Compound & Symmetry & System & Theory & Remark & Result & expt. \\
\hline
Ta₂ZrC₃ & #12 & - & PET-MAD-S 1.6 (machine-learned potential) & - & cell volume per atom 12 Å^3/atom & - \\
Zn2SnSiO6 & R3 & +3.38% shear strain between [0001] and [1-100] & GW (G0W0 from PBEsol) & - & theoretical energy band gap 3.5 eV & - \\
Sn3C2Ge & P3m1 & - & DFT-PBE & - & calculated density 6.134 g/cm3; mean nearest-neighbor separation 2.288 Å; lattice parameter a 3.815 Å; lattice parameter c 9.724 Å; average Sn-site bond length (first coordination sphere) 2.280 Å & - \\
MgPbBi2 & P4/mmm & - & DFT-PBEsol & - & density of electronic states g(E) within roughly 0.2 eV on either side of the Fermi level 0.498 states/eV per atom; avg. Fermi velocity vF 9.442 10⁵ m/s & - \\
Ge₂Sb₂Te₅ & #8 & -1% (001) biaxial strain & SevenNet-l3i5 (machine-learned potential) & - & cell volume per atom 32 Å^3/atom & - \\
antifluorite Na₂S & #225 & - & PBEsol+D3(BJ) & - & theoretical energy band gap 2.6 eV & - \\
Ru₂PbSrO₆ & #44 & - & DFT-HSE06 & - & theoretical energy band gap 0.0 eV & - \\
NbBiTe₄ & #74 & - & LAK & doubtful: it includes the strain energy of another functional's geometry & formation energy -0.2 eV/atom & - \\
Au & Fm-3m & - & DFT-PBEsol & - & C44 35.17 GPa & C44 42 GPa (fcc, 298 K) \\
MoTiSe₄ & #164 & keeping the WMoSe₄ lattice & optB86b-vdW & - & density of electronic states g(E) within roughly 0.4 eV on either side of the Fermi level 0.318 states/eV per atom & - \\
AlGaBi₂O₆ & #187 & - & SevenNet-0+D3(BJ) (machine-learned potential) & - & C44 91.73 GPa & - \\
zinc-blende GaN & #216 & - & GW (G0W0 from PBE) & - & theoretical lowest direct band-gap energy E_dir 2.459 eV & band gap 3.28 eV (zinc blende, direct) \\